First-principles data

Q: What does r²SCAN+rVV10 give for triclinic C<sub>28</sub>H<sub>28</sub>Br<sub>2</sub>Cd<sub>2</sub>N<sub>4</sub>O<sub>10</sub> [P-1]?
A: The valence-band separation E<sub>v1</sub> − E<sub>v2</sub> is 0.23 eV.

Q: What does r²SCAN give for Ga5P3Se3 [Pmm2]?
A: The valence-band separation E<sub>v1</sub> − E<sub>v2</sub> is 0.76 eV.

Q: What does r²SCAN+rVV10 give for C16H2Br2F10N4 [P-1]?
A: The valence-band separation E<sub>v1</sub> − E<sub>v2</sub> is 0.08 eV.

Task: estimate the r²SCAN+rVV10 result for cubic Pb<sub>2</sub>Ca<sub>6</sub>NCl [Fm-3m].
Answer: valence-band separation E<sub>v1</sub> − E<sub>v2</sub> 0.00 eV

Task: estimate the r²SCAN+rVV10 result for monoclinic C<sub>5</sub>H<sub>10</sub>N<sub>2</sub>O<sub>6</sub> [P2<sub>1</sub>].
Answer: valence-band separation E<sub>v1</sub> − E<sub>v2</sub> 0.00 eV

Q: What does r²SCAN give for orthorhombic RbAsO<sub>2</sub> [Pbcm]?
A: The valence-band separation E<sub>v1</sub> − E<sub>v2</sub> is 0.00 eV.

Task: estimate the r²SCAN+rVV10 result for tetragonal ThBiNTe<sub>2</sub> [P4/nmm].
Answer: valence-band separation E<sub>v1</sub> − E<sub>v2</sub> 0.00 eV

Task: estimate the r²SCAN result for rhombohedral Ga<sub>4</sub>CdAs<sub>4</sub>S [R3m].
Answer: valence-band separation E<sub>v1</sub> − E<sub>v2</sub> 0.00 eV

Q: What does r²SCAN give for orthorhombic Pb<sub>3</sub>O<sub>5</sub> [Cmce]?
A: The valence-band separation E<sub>v1</sub> − E<sub>v2</sub> is 0.00 eV.

Q: What does r²SCAN+rVV10 give for Fr2AsCl5 [I4mm]?
A: The valence-band separation E<sub>v1</sub> − E<sub>v2</sub> is 0.85 eV.

Q: What does r²SCAN+rVV10 give for monoclinic C<sub>24</sub>H<sub>8</sub>O<sub>6</sub> [P2<sub>1</sub>/c]?
A: The valence-band separation E<sub>v1</sub> − E<sub>v2</sub> is 0.00 eV.

Q: What does r²SCAN give for Cu2CdSnSeS3 [Cm]?
A: The valence-band separation E<sub>v1</sub> − E<sub>v2</sub> is 0.00 eV.